Simulation summary

Formula; Symmetry; Case; Functional; Calculated bandgap energy [eV]
C2NZr6(001); P4_2/mnm; 10.0 Å film; DFT (r2SCAN); 0.00
O3SZn4(100); I-42m; 11.9 Å film; vdW-DF2; 0.17